DFT results

1. TaNiRuIr (Pmmm): DFT (r2SCAN) number of 5d electrons per tantalum atom in filled states 3.9, occupied Ta 5d band centre relative to E<sub>F</sub> -3.56 eV, number of 3d electrons per nickel atom in filled states 8.7, occupied Ni 3d band centre relative to E<sub>F</sub> -2.25 eV, number of 4d electrons per ruthenium atom in filled states 7.3, occupied Ru 4d band centre relative to E<sub>F</sub> -2.90 eV
2. WMoCo (Fddd): DFT (r2SCAN) average volume of tungsten atoms by Bader partitioning 15.6 Å^3, average volume of molybdenum atoms by Bader partitioning 14.4 Å^3, average volume of cobalt atoms by Bader partitioning 11.7 Å^3